## SrCd2YTe4 in P2/m
AM05 results
remark: doubtful: it includes the strain energy of another functional's geometry
formation energy per atom: -0.8 eV/atom

## Sc3TiSn2N2 in P3m1, +1.6% biaxial strain in the (0001) plane
GGA-PBEsol results
mean density of states in a window of roughly ±0.2 eV centred on EF: 0.409 states/eV per atom
E_strained − E_unstrained: 7.081 meV atom⁻¹
average of the two in-plane principal stresses (tension taken as positive): 4.333 GPa

## MnCo4Te6 in R-3, -1% biaxial strain in the (0001) plane
r²SCAN results
remark: not the ground state; doubtful
volume per atom: 20 A^3/atom

## HgCdZnSe3 in Imm2
PET-OMAD-S (machine-learned potential) results
formation energy per atom: -0.5 eV/atom